First-principles data

Sr5Sn2As6 [Pbam], at 300 K / r2SCAN+rVV10 / 100 × F_cubic/F_harmonic at classical thermal displacements: 20 / four-phonon percentage of the total scattering rate of heat-carrying phonons: 5 / percentage of lattice thermal conductivity from wave-like tunnelling: 9